| crystal | system | theory | remark | length of the longest Si-H bond within the adsorbed species [Å] | r(Si–Si) within the adsorbate [Å] |
|---|---|---|---|---|---|
| Si₂H₆ on acac-precovered Ru(101̄5) (1.8 acac/nm²) | 1.69 nm² cell, acac: acetylacetonate | rev-vdW-DF2 | an adsorbed state may be short-lived; only a state on top of the layer, and a chemisorbed one may have been missed; it may split as it lands | 1.50 | 2.35 |
| Si₂H₆ adsorbed on the silicon-terminated (112) face of tetragonal WSi₂ already covered with 16.9 fluorine atoms per square nanometer | 1.24 nm² cell | rev-vdW-DF2 | the surface itself rearranges; the layer rearranges into a lower form than its reference; the layer has a lower arrangement that the search missed; may include a further rebuilding of the surface | 1.50 | 2.35 |